Calculated properties

mBEEF predicts that substitutional arsenic on the selenium site (As_Se) (site 6 of 6) in ordered Hf0.5Ti0.5S0.5Se1.5 (space group P3m1) (1 out of 18) has a density of electronic states g(E) within roughly 0.4 eV on either side of the Fermi level of 0.279 states/eV per atom.
r2SCAN gives F substituting for N (site 2 of 2) in Hf4ZnN3 (space group P63/mmc) (1 in 18) a density of electronic states g(E) within roughly 0.4 eV on either side of the Fermi level of 0.324 states/eV per atom.